Simulation summary

[r²SCAN+U] barium indium molybdenum oxide Ba2InMoO6 (space group R-3m): width of the fully spin-polarized energy window below the VBM = 1.93 eV, spin splitting between the conduction band edges = 0.52 eV
[r²SCAN+rVV10] C14H34CuN4O18S2 (space group P-1): width of the fully spin-polarized energy window below the VBM = 0.59 eV, spin splitting between the conduction band edges = 1.75 eV
[DFT-r2SCAN] AgAlCr4Se8 (space group F-43m): width of the fully spin-polarized energy window below the VBM = 0.03 eV, spin splitting between the conduction band edges = 0.03 eV
[DFT-r2SCAN] KNaGdNbO5 (space group P4/nmm): width of the fully spin-polarized energy window below the VBM = 0.58 eV, spin splitting between the conduction band edges = 0.16 eV
[r²SCAN+U+rVV10] (NH4)2V3O8 (space group P4bm): width of the fully spin-polarized energy window below the VBM = 2.12 eV, spin splitting between the conduction band edges = 0.04 eV
[r²SCAN+U] Mn3FeO8 (space group P63mc): width of the fully spin-polarized energy window below the VBM = 0.22 eV, spin splitting between the conduction band edges = 0.90 eV
[r²SCAN+U] cesium potassium neptunium fluoride Cs3K2NpF9 (space group P-3m1): width of the fully spin-polarized energy window below the VBM = 0.82 eV, spin splitting between the conduction band edges = 0.24 eV
[r²SCAN+rVV10] rubidium plutonium tin sulfide RbPuSnS3 (space group P21/m): width of the fully spin-polarized energy window below the VBM = 0.70 eV, spin splitting between the conduction band edges = 0.16 eV
[r²SCAN+U] gadolinium bismuth chromium oxide GdBi3Cr4O12 (space group Pm): width of the fully spin-polarized energy window below the VBM = 0.01 eV, spin splitting between the conduction band edges = 0.02 eV
[r²SCAN+U] Y2NiPtO6 (space group P21/c): width of the fully spin-polarized energy window below the VBM = 0.19 eV, spin splitting between the conduction band edges = 0.10 eV
[r²SCAN+U] strontium cobalt iridium oxide Sr3CoIrO6 (space group C2/c): width of the fully spin-polarized energy window below the VBM = 0.01 eV, spin splitting between the conduction band edges = 2.57 eV
[r²SCAN+U] Ca3Fe3SbSi2O14 (space group P321): width of the fully spin-polarized energy window below the VBM = 0.16 eV, spin splitting between the conduction band edges = 0.18 eV
[DFT-r2SCAN] Cs2CuH4F10 (space group P21/c): width of the fully spin-polarized energy window below the VBM = 0.66 eV, spin splitting between the conduction band edges = 0.54 eV
[DFT-r2SCAN] EuSi(PO4)2 (space group C2/m): width of the fully spin-polarized energy window below the VBM = 4.72 eV, spin splitting between the conduction band edges = 0.27 eV
[r²SCAN+U] lithium manganese chromium fluoride LiMnCrF6 (space group P-31c): width of the fully spin-polarized energy window below the VBM = 2.65 eV, spin splitting between the conduction band edges = 0.74 eV
[r²SCAN+U] potassium uranium chloride K2UCl5 (space group Pnma): width of the fully spin-polarized energy window below the VBM = 2.93 eV, spin splitting between the conduction band edges = 0.67 eV
[r²SCAN+U] sodium strontium iron fluoride NaSrFeF6 (space group P212121): width of the fully spin-polarized energy window below the VBM = 0.86 eV, spin splitting between the conduction band edges = 2.76 eV
[r²SCAN+U] nickel tin tantalum oxide NiSnTaO6 (space group P42nm): width of the fully spin-polarized energy window below the VBM = 0.27 eV, spin splitting between the conduction band edges = 2.16 eV
[r²SCAN+U] potassium plutonium chloride KPuCl5 (space group C2/c): width of the fully spin-polarized energy window below the VBM = 0.34 eV, spin splitting between the conduction band edges = 1.04 eV
[r²SCAN+U] pyrochlore Lu2V2O7 (space group Fd-3m): width of the fully spin-polarized energy window below the VBM = 1.12 eV, spin splitting between the conduction band edges = 1.00 eV
[r²SCAN+U] barium plutonium chloride BaPu2Cl8 (space group Cm): width of the fully spin-polarized energy window below the VBM = 1.22 eV, spin splitting between the conduction band edges = 1.64 eV
[r²SCAN+U] CsCeP4O12 (space group P21): width of the fully spin-polarized energy window below the VBM = 2.93 eV, spin splitting between the conduction band edges = 0.86 eV
[r²SCAN+U] Tl2Pu3TeO12 (space group P-1): width of the fully spin-polarized energy window below the VBM = 0.47 eV, spin splitting between the conduction band edges = 0.64 eV
[r²SCAN+U] magnesium vanadium oxide Mg2VO4 (space group I41/amd): width of the fully spin-polarized energy window below the VBM = 2.66 eV, spin splitting between the conduction band edges = 0.88 eV